- ALD surface step MoCl4* + Zn* → MoCl3* + ZnCl* on Mo(110) with 14.3 nm⁻² of preadsorbed Zn, 1.12 nm² surface supercell: optB88-vdW//rev-vdW-DF2 (remark: the same calculation in rev-vdW-DF2 missed its lab check on clean surfaces' barriers; the clean surface's value is doubtful) energy of the transition state less that on the clean surface, both relative to the gas 3.96 eV
- free pair of neutral silver and bismuth atoms, lowest electronic state found, head-on collision, vs. center-of-mass energy: scalar-relativistic MP2 (remark: not checked against measurements; lacks spin-orbit coupling, which matters here) distance of closest approach (at 1 eV) 2.074 Å, distance of closest approach (at 3 eV) 1.964 Å, distance of closest approach (at 10 eV) 1.771 Å, distance of closest approach (at 30 eV) 1.548 Å, distance of closest approach (at 100 eV) 1.280 Å
- amorphous InGaZnO4 of low density (5.53 g/cm³), O atom (neighbours Ga at 1.81 Å (which has 4 O), Zn at 1.92 Å (4 O), In at 2.17 Å (4 O); 3.32 Å from the defect) at an O vacancy (charge 0; the missing O was bonded to 2 In and 1 Ga; nearest metals In at 1.5 Å, Ga at 1.7 Å, In at 2.5 Å, Zn at 3.2 Å and In at 3.5 Å): r2SCAN with a full core hole (remark: such values missed their lab check; a learned potential made the glass) shift of the onset of the O K-edge absorption (relative to the same atom without the defect) -0.14 eV, shift of the centroid of the O K-edge absorption (relative to the same atom without the defect) -0.16 eV
- InAs (indium arsenide) (F-43m), As vacancy at the intrinsic stacking fault on (111), +1 charge state, referenced to the corresponding bulk site on the energetically favored side of the polar fault: HSE06 on r2SCAN geometries (VASP) (remark: not checked against measurements; uncertain by about 0.005 eV from the potential step across the fault) site energy (0.4 Å from the fault's middle towards the anion face, in hexagonal stacking) -0.022 eV, site energy (3.1 Å from the fault's middle towards the cation face, in hexagonal stacking) -0.026 eV
- gas-phase dissociative ionization e⁻ + Ti(CF3)(OMe)3 → Ti(CF3)(OMe)2⁺ (rearranged) + OCH3 + 2 e⁻: r2SCAN-D4//ωB97X-D3(BJ) (remark: not checked against measurements) thermochemical threshold energy at 0 K 10.02 eV
- t-ZrO2 (space group P42/nmc) co-doped with 3.12% La and 3.12% Al on cation sites plus 1.56% compensating V_O per O site, relaxed lattice parameters and positions (zero stress), one Zr30LaAlO63 SQS, no configurational averaging: DFT-PBEsol (remark: the same calculation in r2SCAN+rVV10 missed its lab check) energy relative to the polar Pca21 phase -12.8 meV per formula unit
- surface reaction SiH3SiH2SiH2_ads → SiH2SiH2_ads + SiH3_ads on Mo5Si3(110), Si termination: harmonic transition-state theory on rev-vdW-DF2 (remark: this method missed its lab check on barriers) log10 of the backward rate constant in s⁻¹ (300 °C, per site at unit coverages) 1.0
- CH3CH(CH3)CH(CH3)CH3 adsorbed on Ru(0001): detailed balance with unit sticking on rev-vdW-DF2 (remark: this method missed its lab check on binding energies) log10 of the desorption rate constant in s⁻¹ (200 °C) 8.7, log10 of the desorption rate constant in s⁻¹ (300 °C) 9.9, log10 of the desorption rate constant in s⁻¹ (400 °C) 10.7